Calculated properties

Compound & Symmetry & Case & Method & Heat of solution of fluorine on the nitrogen sublattice [eV] & Solution energy of F on the N site at saturation [eV] & Change in supercell volume on replacing one nitrogen atom with fluorine [Å³] \\
\hline
rocksalt MnN & - & fluorine dissolved at low concentration & r²SCAN & -2.90 & 1.15 & 6.6 \\
orthorhombic Ti2PtN & Cmcm & fluorine dissolved at low concentration & r²SCAN & -2.41 & 2.14 & 3.4 \\